DFT results

## Al2O3 on (0001)-oriented GaN, O atom (bonded to 1 H at 0.98 Å, 2 Al at 1.97 to 2.08 Å and 1 Ga at 1.98 Å; bonded to the added H; 0.8 Å into the amorphous Al2O3 from the interface at the Ga face (0001) of GaN) at an O vacancy with added 2 H (charge +2; 0.9 Å into the amorphous Al2O3 from the interface at the Ga face (0001) of GaN) in a stack
PBEsol ΔSCF on HSE06 geometries results
remark: atoms' shifts narrowly missed their lab check; one small model of the interface; the glass has partly ordered
ΔEB(O 1s) relative to the same atom in the defect-free system: 3.17 eV
initial-state component of the O 1s CLS vs. the same atom in the defect-free cell: 2.91 eV
final-state component of the O 1s CLS vs. the same atom in the defect-free cell: 0.26 eV

## a-In–Ga–Zn–O with cation ratio In:Ga:Zn = 2:1:1, In atom (bonded to 5 O at 2.07 to 2.25 Å), pristine, quenched model 8
HSE06 on r2SCAN geometries results
remark: such values missed their lab check, which had only other elements; a learned potential made the glass
¹¹⁵In NMR quadrupolar coupling parameter C_Q: 134 MHz

## hexagonal palladium silicide (Pd2Si) [P-62m], interstitial Cl diffusion, kick-out of Pd by Cl en route, slow direction, weak anisotropy
r2SCAN + harmonic transition-state theory results
remark: not checked against measurements; the whole cell distorts at a saddle, so it may depend much on the cell's size; the small cell strains the saddle, raising its energy; the barrier within one plane is at rougher settings; one hop wasn't confirmed by a DFT saddle, so a barrier may be higher; a lower path may have been missed
log₁₀ D (D in m²/s) at 100 °C: -35.8
log₁₀ D (D in m²/s) at 400 °C: -22.5
log₁₀ D (D in m²/s) at 800 °C: -16.6
activation energy for diffusion from the Arrhenius slope at 400 °C: 2.09 eV
base-10 logarithm of the Arrhenius prefactor for diffusion in m²/s at 400 °C: -6.8

## a-TiO2(001) (a = anatase), initially bare, with 3.1 O per nm² each replaced by 2 Cl, 1.28 nm^2 surface supercell
HSE06//r2SCAN+rVV10 results
remark: a rebuilt layer, which a real surface needn't reach; the starting surface has a lower form
vacuum level shift relative to the unmodified surface, referenced to the electrostatic potential deep in the slab: 1.34 eV

## oxygen interstitial defect in a-In-Ga-O, In/Ga = 1/1, avg. over sites
HISS + transition-state theory with r2SCAN prefactors results
remark: a learned potential made the glass; not checked against measurements; it may sooner change its charge at some sites; a lower hop is often missed
log₁₀(k/s⁻¹) for the lowest-barrier hop of the excess oxide ion, q = -2, 100 °C: 0.2
log₁₀(k/s⁻¹) for the lowest-barrier hop of the excess oxide ion, q = -2, 250 °C: 4.0
log₁₀(k/s⁻¹) for the lowest-barrier hop of the excess oxide ion, q = -2, 400 °C: 6.1

## β-Ga2O3 [C2/m], Cl on O's site next to Zn on Ga's site, in its lowest form at each charge
hybrid DFT (HSE06) results
remark: not checked against measurements
(+1/0) thermodynamic transition level above the valence band edge: 0.54 eV
pressure coefficient of the (+1/0) charge transition level with respect to the valence band edge: -14 meV/GPa
rate of change with pressure of EC − ET for the (+1/0) level: 60 meV/GPa

## dissociation of adsorbed SiH3CH3 into adsorbed SiH2CH3 and H on Cl-covered, Si-terminated tetragonal WSi2(112) (8.0 Cl nm⁻²), cell cross-section 1.24 nm^2
harmonic transition-state theory on r2SCAN+rVV10//rev-vdW-DF2 results
remark: the same calculation in rev-vdW-DF2 missed its lab check on clean surfaces' barriers; the surface itself rearranges; the layer rearranges into a higher form than its reference, and a lower one may exist; the layer rearranges into a lower form than its reference; the layer has a lower arrangement that the search missed; counts from the reactant's rearranged layer; the top may be too high, as its layer is in a higher form than the reactant's; may include a further rebuilding of the surface
log10 kb (s⁻¹ per site, unit coverages) at 300 °C: -2.2

## gas-phase dissociative electron attachment e⁻ + Ni(OH)(dmap) → Ni(OH)⁻ + dmap, dmap: 1-dimethylamino-2-propoxo
B2GP-PLYP-D3(BJ)//ωB97X-D3(BJ) results
remark: not checked against measurements; a ground state's spin is unsure
thermodynamic threshold energy at 0 K: 3.88 eV

## amorphous oxide of Ga and Zn in the atomic ratio 1:5, O atom (bonded to 4 Zn; 3.16 Å from the defect) at an O vacancy holding two H (charge +2; as one H on metal and a hydroxyl; the missing O was bonded to 4 Zn; nearest metals Zn at 1.9 Å, Zn at 2.0 Å, Zn at 2.4 Å, Zn at 2.7 Å and Zn at 3.5 Å)
HSE06 on r2SCAN geometries results
remark: such values missed their lab check; a learned potential made the glass
¹⁷O C_Q: 2.06 MHz

## periclase (magnesium oxide), B_{Mg}-Vac_{O} complex, charge +2, spin 1/2, about Cs symmetry, nucleus: O with 6 Mg at 2.06 to 2.17 Å, 3.67 Å from the atom with the most spin, mean of 2 alike
hybrid DFT (HSE06) results
¹⁷O Fermi contact term: -16.7 MHz
electron–nuclear dipolar coupling constant T for ¹⁷O (A∥ = A_iso + 2T): -2.82 MHz
¹⁷O quadrupolar coupling constant CQ: -0.64 MHz
asymmetry parameter η: 0.34
spin density integrated over the atom's Voronoi cell: 0.019 electrons
integrated s spin density inside the atomic PAW sphere: 0.002 electrons

## the aqueous oxidation of the Ge-H bond of GeH(SiH3)2-H (a cluster model of SiGe) by H2O2 with HF, 3 further explicit waters, etchant at 1 mol/L, its parts already together, one-step oxidation
PBE0-D3(BJ)/SMD//B3LYP-D4 results
remark: this method missed its lab check; B3LYP-D4 and ωB97M-V disagree, so the saddle may be misplaced; ωB97M-V's barriers for Ge and SiGe are far above those from measured etch rates
Gibbs energy of activation at 25 °C taken as the largest increase from the reactants or any preceding minimum: 116.9 kJ mol⁻¹
common logarithm of the transition-state theory (TST) rate per bond per second with 1 molar pre-associated etchant at 25 °C: -7.7

## baddeleyite (zirconia), Co_{Zr} center, charge +2, spin 5/2, about C1 symmetry, nucleus: O with 3 Zr at 2.15 to 2.23 Å, 2.93 Å from the atom with the most spin
PBEsol on HSE06 geometries results
remark: a lower, rearranged state exists; the ground state is unsure; another electronic state than HSE06's
¹⁷O Fermi contact term: -4.55 MHz
electron–nuclear dipolar coupling constant T for ¹⁷O (A∥ = A_iso + 2T): -16.1 MHz
¹⁷O quadrupolar coupling constant CQ: -7.25 MHz
spin density integrated over the atom's Voronoi cell: 0.533 electrons

## reaction Hf(N(CH3)2)2(NH2)(Cp)* → Hf(N(CH3)2)(NH2)(Cp)* + N(CH3)2* on Hf/N-terminated HfN(100)
harmonic transition-state theory on rev-vdW-DF2 results
remark: this method missed its lab check on barriers
log10 k_fwd (s⁻¹) at 200 °C: 8.2
log10 k_fwd (s⁻¹) at 300 °C: 9.2
log10 k_fwd (s⁻¹) at 400 °C: 9.8
log10 kb (s⁻¹ per site, unit coverages) at 300 °C: 3.8

## Al(C2H5)3* ⟶ Al(C2H5)2* + C2H5* on Al/Sc-terminated Al3Sc(111) with an acetylacetonate areal density of 2.5 per nm², 2.03 nm² cell, acac: acetylacetonate
harmonic transition-state theory on r2SCAN+rVV10//rev-vdW-DF2 results
remark: the same calculation in rev-vdW-DF2 missed its lab check on clean surfaces' barriers; the layer rearranges into a higher form than its reference, and a lower one may exist; may be too fast, as any rise to the separated fragments isn't counted
log10 k_fwd (s⁻¹) at 200 °C: 5.4
log10 k_fwd (s⁻¹) at 300 °C: 6.7
log10 k_fwd (s⁻¹) at 400 °C: 7.5

## hexagonal vanadium nitride (VN) [P-6m2], vacancy-mediated Ti diffusion, occupying the V lattice site, associated with a missing V atom
DFT (r2SCAN) results
Bader charge of Ti in the lowest-energy configuration: 1.77 e
magnetic moment of Ti in the lowest-energy state: 0 Bohr magnetons
defect-induced volume change upon relaxation, lowest-energy state: 0.3 Å^3
minimum Ti-N distance in the ground state: 2.05 Å
minimum Ti-V distance in the ground state: 2.64 Å

## hydroxylated α-Al2O3(0001), with 15.3 bridging OH per nm², band of the Si-O stretch of O bonded to two Al and Si (one mode per cell) at the reacting site after the step O-H* + SiMe2(NMe2)2 → O-SiMe2(NMe2)* + HNMe2, 1.4 nm² cell
r2SCAN+rVV10 results
remark: such values missed their lab check in r2SCAN+rVV10; the product may have lower forms
harmonic vibrational frequency: 919 1/cm
harmonic frequency ω of the deuterated analog (D for H): 906 1/cm

## Si–Si bond breaking by HF attack on Si(SiH3)(OH)2-SiH3 in water (cluster model for Si), microsolvated by 6 extra waters, 1 mol/L etchant, associative route
ωB97M-V/SMD//B3LYP-D4 results
remark: this method missed its lab check; rough, as its top isn't a saddle
gas-phase electronic contribution to ΔG‡ at 25 °C: -1.6 kJ mol⁻¹
ΔΔG‡_solv (continuum model, 25 °C): -7.0 kJ mol⁻¹
ZPE part of the Gibbs barrier (25 °C): 11.7 kJ mol⁻¹
thermal enthalpy contribution to the Gibbs free energy of activation at 25 °C: -3.8 kJ mol⁻¹
entropic contribution (−TΔS‡) to the Gibbs free energy of activation at 25 °C: 63.6 kJ mol⁻¹

## SiO2(101) surface (α-cristobalite) bearing 4.9 OH/nm² as single silanols, reaction O-Ta(NMe2)4* + NH3 → O-Ta(NH2)(NMe2)3* + HNMe2 (co-reactant's ligand exchange; following O-H* + Ta(NMe2)5 → O-Ta(NMe2)4* + HNMe2; the grafted Ta is bonded to one O of the surface), periodic surface cell, 1.63 nm²
ωB97M-V//r2SCAN+rVV10 results
remark: not checked against measurements
energy of adsorption before reaction, with negative values for bound states: -0.60 eV
overall reaction energy, from separated reactants to separated products: 0.24 eV
reaction energy ΔE, separated reactants → separated products, at the most favorable site found: -0.09 eV
ΔE_rxn from the separated reactants to the adsorbed products, prior to desorption: -0.71 eV
energy needed to release the adsorbed product into the gas phase: 0.95 eV

## 0°-aligned CdCl2-on-ZrSe2 heterobilayer with AbC-BcA stacking order, atomic planes listed from the bottom, A/B/C for anions, layers strained to share one in-plane unit cell
rev-vdW-DF2 with spin-orbit coupling results
remark: not checked against measurements
absolute Γ-point VBM position (referenced to the vacuum above): -5.611 eV
layer-resolved VBM weight (layer 1, numbered bottom to top): 100 %
layer-resolved VBM weight (layer 2, numbered bottom to top): 0.00 %
conduction band minimum at M relative to the top vacuum level: -5.293 eV
layer-projected weight of the conduction band minimum (CBM) on layer 1 from the bottom: 100 %
layer-projected weight of the conduction band minimum (CBM) on layer 2 from the bottom: 0.00 %

## orthorhombic dinickel silicide (Ni2Si) [Pnma], vacancy-mediated Cu diffusion, at a Ni lattice site with a paired Ni vacancy, cell axes ordered b < a < c
DFT (r2SCAN) results
remark: not checked against measurements
solute–vacancy binding energy (positive = attractive): 0.08 eV

## clean Pt(111) surface, C atom (in C6H18HfN3; bonded to 3 H and N; one of 6 alike) of the adsorbed product of the step Hf(NMe2)4 → Hf(NMe2)3* + NMe2*, adsorbate coverage of 0.94 per nm²
PBEsol ΔSCF on r2SCAN+rVV10 geometries results
remark: its lab check passed, but had no case like this; the program warned about the relaxation's electronic state; the product may have lower forms; the hole is probably overscreened in this small cell; a charge-transfer final state, so the main line may lie higher
EB(C 1s) (EF = 0, calibrated to one experimental line): 285.61 eV

## SiH2Cl2 on AlN(0001) with the top Al atoms 75% OH- and 25% H2O-covered, undissociated, 1.00 molecules/nm²
ωB97M-V//r2SCAN+rVV10 results
remark: not checked against measurements; the slab has an unscreened polarization field; the surface is metastable, as it has a lower form; at best metastable, as a reacted form is lower in r2SCAN+rVV10; a bond of the surface opens
E_slab+ads − E_slab − E_ads,free: -0.48 eV

## one N atom replacing one O atom in amorphous Ga-Zn oxide (Ga:Zn atomic ratio 1:1), on a threefold O site with Ga (1.86, 1.87 Å) and Zn (1.93 Å) neighbors in the defect-free host, Fermi energy at the conduction band edge, with respect to ½N2 and ½O2
hybrid DFT (HSE06) results
remark: a learned potential made the glass; not checked against measurements, and a related check on crystals missed; a single hole may be bound too weakly; one site in one model
ΔEf (charge 0): 4.59 eV

## CH3F/Ir(100)
detailed balance with unit sticking on rev-vdW-DF2 results
remark: this method missed its lab check on binding energies
log₁₀ of the desorption rate coefficient in s⁻¹ at 200 °C: 12.2
log₁₀ of the desorption rate coefficient in s⁻¹ at 300 °C: 12.4
log₁₀ of the desorption rate coefficient in s⁻¹ at 400 °C: 12.6